WHf(110) surface (Pm-3m), film thickness 7.0 Å by DFT (LDA) -> N(E) within ~0.2 eV of EF 1.330 states/eV per atom
NbTi2N3(001) surface (I4/mmm), film thickness 12.9 Å by revPBE -> N(E) within ~0.2 eV of EF 0.481 states/eV per atom
zirconium sulfocarbide MAX phase(11-20) surface, film thickness 8.6 Å by r2SCAN+rVV10 -> N(E) within ~0.2 eV of EF 0.484 states/eV per atom
tungsten monocarbide, (11-20)-oriented film, thickness ≈ 9 Å, As substituted for the outermost C by DFT-PBE -> N(E) within ~0.2 eV of EF 0.448 states/eV per atom